chalcopyrite BeGeP2, (110) face, outermost layer P, subsurface BeGe, from the bulk band edges | r²SCAN | ionization potential 5.56 eV
Ag2 O2 Pd1 [Immm], (011) face, outermost layer Ag, subsurface O, from the bulk band edges | r²SCAN | electron affinity 5.21 eV
VFe4AlSi2 [R-3m], (10-11) surface, ending in Fe over Si, Fe and V | r²SCAN | work function 4.29 eV
orthorhombic TiNiSi [Pnma], dilute limit of Ga doping | r²SCAN (remark: it replaces Si) | heat of solution at saturation 0.29 eV | change of volume 2.7 Å³ per solute atom
cristobalite-type BPO4, boron self-interstitial | r2SCAN with HSE06 band edges | zero phonon line (electron capture at charge +3) 5.53 eV | relaxation energy (electron capture at charge +3) 3.10 eV | emission peak if radiative (electron capture at charge +3) 2.43 eV | emission width at 300 K (electron capture at charge +3) 0.99 eV
O6 Sr2 Ta1 Yb1 [P21/c], (10-1) face, outermost layer O, subsurface O and O | r²SCAN | outer atoms move out from slab middle (O) -0.36 Å
ordered BaZr0.5Ti0.5O3 [Fm-3m], titanium vacancy | r2SCAN with HSE06 band edges (remark: further charges may be stable) | unpaired electrons (charge +1) 1 | unpaired electrons (charge 0) 0.00 | unpaired electrons (charge -4) 0.00
Hf4 Ni1 P1 [P4/mcc], (100) face, outermost layer P, subsurface Hf | r²SCAN | work function 4.54 eV
Ca1 Nb2 O4 [Pbcm], (110) face, outermost layer 2 Nb, subsurface 4 O and Ca | r²SCAN | work function 3.44 eV
Ba3 Mn2 O9 Pt1 [R-3m], (10-14) face, outermost layer a half-occupied layer of Mn2O2, subsurface 2 O, from the bulk band edges | r2SCAN+U | ionization potential 5.77 eV
SrAl2GeO6 [C2/c], O vacancy, site 8f at 0.14 0.21 0.7 | HSE06 (remark: further charges may be stable) | transition level above valence band (+2/0) 3.01 eV | transition level below conduction band (+2/0) 2.60 eV
kalsilite KAlSiO4 [P31c], (11-20) face, outermost layer O, subsurface O and KAlSiO and, on the other side, outermost layer O, subsurface KAlSiO | r²SCAN | mean surface energy 1.50 J/m² | filled surface states above valence top 1.76 eV | empty surface states below conduction bottom 0.32 eV | mean tensile surface stress averaged over directions 0.8 N/m
cubic ZnS, zinc vacancy | HSE06 (remark: the host may rearrange around v_Zn(+1)) | transition level above valence band (+1/0) 0.16 eV | transition level below conduction band (+1/0) 3.22 eV
Cr1 S6 Ti2 [C2/m], (10-1) face, outermost layer S, subsurface S, Cr and S | r2SCAN+rVV10 | work function 6.18 eV
UMoC2 [Pnma], (102) surface, ending in U over C, U and MoC2 | r²SCAN | outer atoms move out from slab middle (U) -0.07 Å
Au1 Cu4 Er1 [F-43m], (100) face, outermost layer a half-occupied layer of Cu, subsurface Au and, on the other side, outermost layer a half-occupied layer of Cu, subsurface Er | r²SCAN | mean surface energy 1.62 J/m² | mean tensile surface stress averaged over directions 1.2 N/m